[DD-RSH-CAM] α-silicon nitride, cerium-on-silicon substitution (Ce_{Si}), substitutional on Wyckoff letter c (multiplicity 6), nitrogen coordination number 4, mean neighbour distance 1.74 Å: displacement of the Ce atom from the lattice site (charge +2) = 1.96 Å